Compound & Case & Functional & Remark & Standard deviation over atoms of the initial-state In 1s shift [eV] & Lowest initial-state In 1s binding-energy shift (relative to their mean) [eV] & Highest initial-state In 1s binding-energy shift (relative to their mean) [eV] \\
\hline
InGaZnO4 (amorphous, quench rate = 3 K/ps) & 24 In atoms, quenched structure 7, no defects & DFT-r2SCAN & not checked against measurements; a learned potential made the glass & 0.30 & -0.62 & 0.59 \\